First-principles data

compound	space group	system	functional	magnetization M [μ_B/atom]	experimental value
NaNpCO5	Pmn21	(100) surface, 4.9 Å film	HSEsol	0.25	-
MnRh2Ga	Fm-3m	-	DFT-PBEsol	1.02	-
hcp nickel	-	-	r2SCAN-L	0.60	Ni (fcc, Fm-3m): saturation moment per atom = 0.606 μB (0 K)
RhFe2Zr3	P4/mmm	-	DFT-HSE06	0.39	-